First-principles data

isolated neutral S–Zr atom pair, lowest state found, φ defined by V(r) = (Z_1Z_2e²/4πε_0r)φ(r) | scalar-relativistic r²SCAN (remark: not checked against measurements) | screening function (0.5 Å apart): 0.0658 | screening function (0.6 Å apart): 0.0450 | screening function (0.7 Å apart): 0.0325 | screening function (0.8 Å apart): 0.0241
isolated neutral Ag–Tl atom pair, lowest state found, φ defined by V(r) = (Z_1Z_2e²/4πε_0r)φ(r) | scalar-relativistic r²SCAN (remark: not checked against measurements; lacks spin-orbit coupling, which matters here) | screening function (2 Å apart): 8.74e-05 | screening function (2.2 Å apart): -1.5e-05 | screening function (2.4 Å apart): -6.47e-05
isolated neutral Mn–Rb atom pair, lowest state found, φ defined by V(r) = (Z_1Z_2e²/4πε_0r)φ(r) | scalar-relativistic r²SCAN (remark: not checked against measurements) | screening function (0.6 Å apart): 0.0391 | screening function (0.7 Å apart): 0.0270 | screening function (0.8 Å apart): 0.0185 | screening function (0.9 Å apart): 0.0126 | screening function (1 Å apart): 0.00886 | screening function (1.1 Å apart): 0.00626
isolated neutral H–Se atom pair, lowest state found, φ defined by V(r) = (Z_1Z_2e²/4πε_0r)φ(r) | scalar-relativistic r²SCAN (remark: not checked against measurements) | screening function (1.2 Å apart): -0.00538
isolated neutral Ba–Re atom pair, lowest state found, φ defined by V(r) = (Z_1Z_2e²/4πε_0r)φ(r) | scalar-relativistic r²SCAN (remark: not checked against measurements; lacks spin-orbit coupling, which matters here) | screening function (2 Å apart): 4.07e-05 | screening function (2.2 Å apart): -3.3e-05 | screening function (2.4 Å apart): -6.3e-05
isolated neutral K–Kr atom pair, lowest state found, φ defined by V(r) = (Z_1Z_2e²/4πε_0r)φ(r) | scalar-relativistic r²SCAN (remark: not checked against measurements) | screening function (0.25 Å apart): 0.192 | screening function (0.3 Å apart): 0.150 | screening function (0.35 Å apart): 0.121 | screening function (0.4 Å apart): 0.0999 | screening function (0.45 Å apart): 0.0806 | screening function (0.5 Å apart): 0.0649
isolated neutral N–Se atom pair, lowest state found, φ defined by V(r) = (Z_1Z_2e²/4πε_0r)φ(r) | scalar-relativistic r²SCAN (remark: not checked against measurements) | screening function (1.5 Å apart): -0.00139
isolated neutral Ru–Os atom pair, lowest state found, φ defined by V(r) = (Z_1Z_2e²/4πε_0r)φ(r) | scalar-relativistic r²SCAN (remark: not checked against measurements) | screening function (0.4 Å apart): 0.0630 | screening function (0.45 Å apart): 0.0492 | screening function (0.5 Å apart): 0.0386 | screening function (0.6 Å apart): 0.0249 | screening function (0.7 Å apart): 0.0167 | screening function (0.8 Å apart): 0.0111
isolated neutral Ar–Nb atom pair, lowest state found, φ defined by V(r) = (Z_1Z_2e²/4πε_0r)φ(r) | scalar-relativistic r²SCAN (remark: not checked against measurements) | screening function (2 Å apart): 0.000425 | screening function (2.2 Å apart): 0.000167 | screening function (2.4 Å apart): 5.1e-05 | screening function (2.6 Å apart): 5.41e-06 | screening function (2.8 Å apart): -9.23e-06
an isolated pair of neutral Tc and In atoms, lowest electronic state found, the interaction energy over the bare nuclei's repulsion | scalar-relativistic r²SCAN (remark: not checked against measurements) | screening function (0.35 Å apart): 0.0962 | screening function (0.4 Å apart): 0.0753 | screening function (0.45 Å apart): 0.0606 | screening function (0.5 Å apart): 0.0499 | screening function (0.6 Å apart): 0.0343 | screening function (0.7 Å apart): 0.0232
isolated neutral Ge–Kr atom pair, lowest state found, φ defined by V(r) = (Z_1Z_2e²/4πε_0r)φ(r) | scalar-relativistic r²SCAN (remark: not checked against measurements) | screening function (1.2 Å apart): 0.00453 | screening function (1.3 Å apart): 0.00333 | screening function (1.4 Å apart): 0.00244 | screening function (1.5 Å apart): 0.00178 | screening function (1.6 Å apart): 0.00129 | screening function (1.8 Å apart): 0.000665
isolated neutral Be–Ar atom pair, lowest state found, φ defined by V(r) = (Z_1Z_2e²/4πε_0r)φ(r) | scalar-relativistic r²SCAN (remark: not checked against measurements) | screening function (0.7 Å apart): 0.0663 | screening function (0.8 Å apart): 0.0517 | screening function (0.9 Å apart): 0.0388 | screening function (1 Å apart): 0.0284 | screening function (1.1 Å apart): 0.0205 | screening function (1.2 Å apart): 0.0148
isolated neutral F–Zn atom pair, lowest state found, φ defined by V(r) = (Z_1Z_2e²/4πε_0r)φ(r) | scalar-relativistic r²SCAN (remark: not checked against measurements) | screening function (1 Å apart): 0.00897 | screening function (1.1 Å apart): 0.00527 | screening function (1.2 Å apart): 0.00273 | screening function (1.3 Å apart): 0.00105 | screening function (1.4 Å apart): -4.69e-05 | screening function (1.5 Å apart): -0.000734
isolated neutral Rb–Sr atom pair, lowest state found, φ defined by V(r) = (Z_1Z_2e²/4πε_0r)φ(r) | scalar-relativistic r²SCAN (remark: not checked against measurements) | screening function (2.2 Å apart): 0.000537 | screening function (2.4 Å apart): 0.000362 | screening function (2.6 Å apart): 0.000256 | screening function (2.8 Å apart): 0.000187 | screening function (3 Å apart): 0.000138 | screening function (3.25 Å apart): 9.67e-05
isolated neutral Si–Pt atom pair, lowest state found, φ defined by V(r) = (Z_1Z_2e²/4πε_0r)φ(r) | scalar-relativistic r²SCAN (remark: not checked against measurements; lacks spin-orbit coupling, which matters here) | screening function (1.5 Å apart): 0.000525 | screening function (1.6 Å apart): 6.27e-05 | screening function (1.8 Å apart): -0.000483 | screening function (2 Å apart): -0.000710
isolated neutral Zn–Tl atom pair, lowest state found, φ defined by V(r) = (Z_1Z_2e²/4πε_0r)φ(r) | scalar-relativistic r²SCAN (remark: not checked against measurements) | screening function (0.8 Å apart): 0.0118 | screening function (0.9 Å apart): 0.00828 | screening function (1 Å apart): 0.00585